DFT results

PBEsol+DMFT run on YPtPdIn (space group F-43m), (110) surface, 4.7 Å film finished: maximum PM-phase persistent d-shell moment = 0.000 Bohr magnetons, largest unscreened (instantaneous) d-shell local moment = 0.686 Bohr magnetons, quasiparticle mass renormalisation = 1.004